SnIn3Ag4Au2 [Amm2]; DFT-LDA (remark: doubtful: it includes the strain energy of another functional's geometry); energy of mixing from AuAg2In2 and AuAg2Sn2 in the I4mm structure: 10.10 meV/atom